Simulation summary

1. amorphous SiO2 (4.1 OH/nm²), etch step (*O)3Si(OH) + HF(g) + NH3(g) → (*O)3SiF + H2O(g) + NH3(g) (HF replacing OH, with NH3 as the proton's relay), Si site, starting Si-O bonds (Å): 1.60, 1.63, 1.64, 1.64, cell 1.45 nm²: ωB97M-V//r²SCAN+rVV10 (remark: not checked against measurements; one patch of a glass that a learned potential made; one site of one small amorphous model; the surface is metastable, as it has a lower form) total binding energy of the two co-adsorbed molecules before reaction (negative if bound) -1.62 eV, ΔE_rxn (separated reactants → separated products) -0.24 eV, ΔE_rxn (separated reactants → adsorbed products, before desorption) -1.02 eV, ΔE_des for both gaseous products 0.78 eV
2. Si(111), with one CH3 on each top Si atom, etch step (*Si)3Si(CH3) + HF(g) + HF(g) → (*Si)2SiF(CH3) + *SiH + HF(g) (HF breaking the Si-Si back bond, with a second HF as the proton's relay), 1.15 nm² cell: HSE06-D3(BJ)//r²SCAN+rVV10 with a ωB97M-V cluster correction (remark: not checked against measurements) total binding energy of the two coadsorbed reactants relative to the free molecules and surface (negative if bound) -0.44 eV, ΔE (separated reactants → separated products) 0.08 eV, ΔE (separated reactants → adsorbed products) -0.18 eV